First-principles data

Task: estimate the PBEsol result for the band of the symmetric Si-H stretch of SiH2 bonded to Ge and Si (one mode per cell) at the reacting site before the step SiH2* → SiH* + H* (bridging neighbouring atoms of two dimers in one row (Si and Ge)) on otherwise pristine 2×1-reconstructed silicon (001) surface (computational cell 2.4 nm² in area).
Answer: average interatomic distance in the bonds that stretch 1.507 Å